According to r2SCAN+U, ReTiSr2O6 [Fm-3m, No. 225] has a calculated density of 6.84 g/cc and a formation energy with respect to competing phases of 24 meV/atom.
According to r2SCAN+U, InPtFeO5 [P2/m, No. 10] has a calculated density of 7.43 g/cc and a formation energy with respect to competing phases of 125 meV/atom.
At the r2SCAN level, GaNi2Ta3 [P-1, No. 2] shows a calculated density of 13.90 g/cc, a formation energy with respect to competing phases of 0 meV/atom, an atomization energy per atom of 6.33 eV atom⁻¹ and a N(E_F) of 0.74 per eV per atom.
At the r2SCAN level, Au3NiLa4 [Pmm2, No. 25] shows a calculated density of 9.39 g/cc, a formation energy with respect to competing phases of 20 meV/atom, an atomization energy per atom of 4.55 eV atom⁻¹ and a N(E_F) of 0.82 per eV per atom.
At the r2SCAN+rVV10 level, Sc2Si2N4Se [Pbca] shows a calculated density of 3.87 g/cc, a formation energy with respect to competing phases of 92 meV/atom and an atomization energy per atom of 6.08 eV atom⁻¹.
According to r2SCAN+U, rhombohedral BiFeO3 [R3c] has a calculated density of 8.29 g/cc. Experiment gives BiFeO3 (R3c) a density of 8.33 g/cm³ (rhombohedral R3c, powder, X-ray density, XRD Rietveld).
According to r2SCAN, Co2Cu3Sr2N3 [Amm2, No. 38] has a calculated density of 6.15 g/cc, a formation energy with respect to competing phases of 78 meV/atom, an atomization energy per atom of 4.21 eV atom⁻¹ and a N(E_F) of 0.34 per eV per atom.
According to r2SCAN, ordered Sn2.8Si3.2Bi [P-3, No. 147] (spin-paired calculation) has a calculated density of 5.20 g/cc and an atomization energy per atom of 3.67 eV atom⁻¹.
According to r2SCAN, Zn4SiN4 [Pc, No. 7] has a calculated density of 5.53 g/cc, a formation energy with respect to competing phases of 30 meV/atom and an atomization energy per atom of 3.72 eV atom⁻¹.
At the r2SCAN+rVV10 level, IrTaO5 [Cmmm] shows a calculated density of 9.20 g/cc, a formation energy with respect to competing phases of 92 meV/atom, an atomization energy per atom of 6.21 eV atom⁻¹ and a N(E_F) of 0.21 per eV per atom.
According to r2SCAN+rVV10, SnYSrSb3 [P-3m1, No. 164] has a calculated density of 5.75 g/cc, a formation energy with respect to competing phases of 29 meV/atom, an atomization energy per atom of 3.88 eV atom⁻¹ and a N(E_F) of 0.21 per eV per atom.
According to r2SCAN+rVV10, RhZn3Sb3 [Pm] (no spin) has a calculated density of 7.54 g/cc, an atomization energy per atom of 2.90 eV atom⁻¹ and a N(E_F) of 0.328 per eV per atom.
According to r2SCAN, AlNaTe2 [C2/m, No. 12] has a calculated density of 3.49 g/cc, a formation energy with respect to competing phases of 38 meV/atom and an atomization energy per atom of 3.10 eV atom⁻¹.
According to r2SCAN+rVV10, Zn2IrSb [P63/mmc, No. 194] has a calculated density of 9.43 g/cc, a formation energy with respect to competing phases of 318 meV/atom, an atomization energy per atom of 3.44 eV atom⁻¹ and a N(E_F) of 0.57 per eV per atom.
According to r2SCAN, MoCu5O4 [P-1, No. 2] has a calculated density of 6.86 g/cc, a formation energy with respect to competing phases of 115 meV/atom, an atomization energy per atom of 4.52 eV atom⁻¹ and a N(E_F) of 0.24 per eV per atom.
At the r2SCAN level, Ir2Si3 [P63/mmc] shows a calculated density of 10.24 g/cc, a formation energy with respect to competing phases of 111 meV/atom, an atomization energy per atom of 6.22 eV atom⁻¹ and a N(E_F) of 0.29 per eV per atom.
According to r2SCAN, MoBaS3 [Pm, No. 6] has a calculated density of 3.98 g/cc, a formation energy with respect to competing phases of 86 meV/atom and an atomization energy per atom of 4.78 eV atom⁻¹.
At the r2SCAN level, Mg2Sn3O8 [P63mc] shows a calculated density of 5.61 g/cc, a formation energy with respect to competing phases of 67 meV/atom and an atomization energy per atom of 4.91 eV atom⁻¹.
At the r2SCAN level, Sr4TaV3O12 [Im-3m] shows a calculated density of 6.11 g/cc, a formation energy with respect to competing phases of 7 meV/atom and an atomization energy per atom of 6.28 eV atom⁻¹.
At the r2SCAN level, Nb21Si8 [P4/mbm, No. 127] (spin-paired calculation) shows a calculated density of 7.42 g/cc, an atomization energy per atom of 6.41 eV atom⁻¹ and a N(E_F) of 0.519 per eV per atom.
At the r2SCAN level, Au2VN [I4/mmm, No. 139] shows a calculated density of 12.63 g/cc, a formation energy with respect to competing phases of 341 meV/atom, an atomization energy per atom of 4.41 eV atom⁻¹ and a N(E_F) of 0.50 per eV per atom.
According to r2SCAN, Ag5H2F12 [P21/c, No. 14] has a calculated density of 5.27 g/cc, a formation energy with respect to competing phases of 12 meV/atom and an atomization energy per atom of 2.94 eV atom⁻¹.
According to r2SCAN, ThSeS [Pnma, No. 62] has a calculated density of 7.94 g/cc, a formation energy with respect to competing phases of -53 meV/atom and an atomization energy per atom of 6.03 eV atom⁻¹.
At the r2SCAN+rVV10 level, TaGaPtTe5 [C2/m, No. 12] shows a calculated density of 8.18 g/cc, a formation energy with respect to competing phases of 51 meV/atom, an atomization energy per atom of 4.13 eV atom⁻¹ and a N(E_F) of 0.23 per eV per atom.
According to r2SCAN, Ga5Co [I4/mcm, No. 140] has a calculated density of 7.24 g/cc, an atomization energy per atom of 3.26 eV atom⁻¹ and a N(E_F) of 0.275 per eV per atom.
At the r2SCAN+rVV10 level, InTi3N3 [P4/nmm] shows a calculated density of 5.91 g/cc, a formation energy with respect to competing phases of 97 meV/atom, an atomization energy per atom of 6.18 eV atom⁻¹ and a N(E_F) of 0.38 per eV per atom.
According to r2SCAN+rVV10, RuGaO4 [P21/c, No. 14] has a calculated density of 6.34 g/cc and an atomization energy per atom of 5.04 eV atom⁻¹.
According to r2SCAN+rVV10, Zn2OCN2 [Pmn21, No. 31] has a calculated density of 4.37 g/cc, a formation energy with respect to competing phases of 34 meV/atom and an atomization energy per atom of 4.55 eV atom⁻¹.
According to r2SCAN, BeMn3Nb2 [P63/mmc, No. 194] has a calculated density of 7.31 g/cc, a formation energy with respect to competing phases of 15 meV/atom, an atomization energy per atom of 4.48 eV atom⁻¹ and a N(E_F) of 0.76 per eV per atom.
At the r2SCAN+rVV10 level, CrPoBr [P21/m] shows a calculated density of 6.84 g/cc, a formation energy with respect to competing phases of -29 meV/atom and an atomization energy per atom of 3.17 eV atom⁻¹.
At the r2SCAN level, OsInO4 [P21/c, No. 14] shows a calculated density of 8.64 g/cc, a formation energy with respect to competing phases of 1 meV/atom and an atomization energy per atom of 5.05 eV atom⁻¹.
At the r2SCAN level, PdCo4S5 [I-4, No. 82] shows a calculated density of 4.73 g/cc, a formation energy with respect to competing phases of 98 meV/atom, an atomization energy per atom of 4.18 eV atom⁻¹ and a N(E_F) of 0.66 per eV per atom.